Calculated properties

When vacancy-compensated antipolar Pbca-ZrO2 (3.12 cation% Al, 3.12 cation% Y, 1.56% of O sites vacant) (zero stress, one Zr30AlYO63 special quasirandom structure (SQS)) is calculated with GGA-PBEsol (remark: not checked against measurements), the minimum pseudocubic lattice parameter is 5.026 Å, the intermediate axis length of the pseudocubic unit cell is 5.079 Å and the largest of the three pseudocubic cell lengths is 5.239 Å. We ran r2SCAN+rVV10 on P42/nmc-phase Hf0.5Zr0.5O2 with 1.56% O-site vacancies left uncompensated (coherent with the (001) plane of the polar phase at -2% biaxial strain, in its own most stable orientation, one SQS supercell (Hf16Zr16O63)) (remark: not checked against measurements) and found that its minimum pseudocubic lattice parameter is 4.939 Å, its intermediate axis length of the pseudocubic unit cell is 5.144 Å and its largest of the three pseudocubic cell lengths is 5.201 Å. We ran HSE06 on Be-doped monoclinic ZrO2 (P21/c) with Be on 3.12% of cation sites and charge-compensating vacancies on 1.56% of O sites (zero stress, one Zr31BeO63 special quasirandom structure (SQS)) (remark: not checked against measurements) and found that its minimum pseudocubic lattice parameter is 5.139 Å, its intermediate axis length of the pseudocubic unit cell is 5.192 Å and its largest of the three pseudocubic cell lengths is 5.323 Å. We ran LDA on the monoclinic P21/c phase of Hf0.5Zr0.5O2 with 6.25 cat.% Ge and an uncompensated O-vacancy site fraction of 3.12% (zero stress, one Hf15Zr15Ge2O62 special quasirandom structure (SQS)) (remark: not checked against measurements) and found that its minimum pseudocubic lattice parameter is 5.072 Å, its intermediate axis length of the pseudocubic unit cell is 5.144 Å and its largest of the three pseudocubic cell lengths is 5.249 Å.